First-principles data

At the HISS level, Au8Ag2InGa (space group P2/m) (remark: doubtful: it includes the strain energy of another functional's geometry) shows an energy relative to the C2/m ordering of -0.982 meV atom⁻¹. At the EAM (force field) level, FePt3Ni2 (space group P1) (Cm order) shows an energy relative to the C2/m ordering of -1.786 meV atom⁻¹. According to BEEF-vdW, Al2Ca2MgTl4 (space group P-1) (P-1 ordering, 67% unlike pairs) (remark: doubtful: it includes the strain energy of another functional's geometry) has an energy relative to the C2/m ordering of 16.29 meV atom⁻¹. At the DFT (PBEsol) level, Br5Cs2Li2Na (space group P-1) shows an energy relative to the C2/m ordering of 29.64 meV atom⁻¹. At the BEEF-vdW level, MoSe6V2 (space group P1) (chemically ordered, Cm) (remark: doubtful: it includes the strain energy of another functional's geometry) shows an energy relative to the C2/m ordering of 12.17 meV atom⁻¹. At the HSE06 hybrid DFT level, GeSc2Se4 (space group P-1) shows an energy relative to the C2/m ordering of 14.68 meV atom⁻¹. At the r2SCAN+D3(BJ) level, HfSe4Sn (space group P-1) (P-1 ordering, 67% unlike pairs) shows an energy relative to the C2/m ordering of -3.624 meV atom⁻¹. According to HSE06 hybrid DFT, S4Se2Sn2W (space group P1) (chemically ordered, Cm) (remark: doubtful: it includes the strain energy of another functional's geometry) has an energy relative to the C2/m ordering of -29.89 meV atom⁻¹. At the RPA@r2SCAN level, TaNbCN (space group P21/m) shows an energy relative to the C2/m ordering of -4.638 meV atom⁻¹. At the DFT-LDA level, Li2TaO3 (space group C2/c) (remark: doubtful: it includes the strain energy of another functional's geometry) shows an energy relative to the C2/m ordering of 4.481 meV atom⁻¹. At the HSE06 hybrid DFT level, Cd2MgY2Zn2 (space group P-1) (P-1 ordering, 29% unlike pairs) (remark: doubtful: it includes the strain energy of another functional's geometry) shows an energy relative to the C2/m ordering of 18.06 meV atom⁻¹. According to PET-OMAD-S+D3(BJ) (machine-learned potential), Hf3PtSe8 (space group P1) (chemically ordered, Cm) (remark: doubtful: a label or description may not fit the structure that was computed) has an energy relative to the C2/m ordering of -0.480 meV atom⁻¹. According to DFT (PBEsol), Ga2InN5Sc2 (space group P-1) (P-1 ordering, 56% unlike pairs) has an energy relative to the C2/m ordering of -1.038 meV atom⁻¹. At the PBEsol+D3 level, As4Ca2In2Sr (space group P1) (chemically ordered, P1) (remark: doubtful: it includes the strain energy of another functional's geometry) shows an energy relative to the C2/m ordering of -6.462 meV atom⁻¹. At the r2SCAN meta-GGA level, Pb2STe (space group P2/m) shows an energy relative to the C2/m ordering of 51.31 meV atom⁻¹. According to r2SCAN+rVV10, Ag2MnSb2Se6 (space group C2/c) (remark: doubtful: it includes the strain energy of another functional's geometry) has an energy relative to the C2/m ordering of 6.169 meV atom⁻¹. At the r2SCAN+D3(BJ) level, CdClI (space group P2/m) shows an energy relative to the C2/m ordering of 4.365 meV atom⁻¹. At the PET-MAD-S 1.6 (machine-learned potential) level, ClRuTe (space group P-1) (P-1 ordering, 54% unlike pairs) (remark: doubtful: it includes the strain energy of another functional's geometry) shows an energy relative to the C2/m ordering of -54.53 meV atom⁻¹. According to BLYP, BaRb2S4Zn2 (space group P-1) (P-1 ordering, 25% unlike pairs) (remark: doubtful: it includes the strain energy of another functional's geometry) has an energy relative to the C2/m ordering of 65.98 meV atom⁻¹. According to HSE06 hybrid DFT, Ag2As2AuK3 (space group P1) has an energy relative to the C2/m ordering of 1.879 meV atom⁻¹. According to PET-OMat-S (machine-learned potential), IrNi2PtSc2 (space group P1) has an energy relative to the C2/m ordering of 16.71 meV atom⁻¹. At the r2SCAN+D3(BJ) level, Hf2S8SnZr (space group P1) (chemically ordered, Cm) shows an energy relative to the C2/m ordering of 2.270 meV atom⁻¹. According to optB88-vdW, Nb2PtS6 (space group P-1) (chemically ordered, P-1) (remark: doubtful: it includes the strain energy of another functional's geometry) has an energy relative to the C2/m ordering of 2.845 meV atom⁻¹. At the HSE06 hybrid DFT level, Cd2Pb2Se5Sn (space group P-1) (P-1 ordering, 50% unlike pairs) (remark: doubtful: it includes the strain energy of another functional's geometry) shows an energy relative to the C2/m ordering of -7.416 meV atom⁻¹.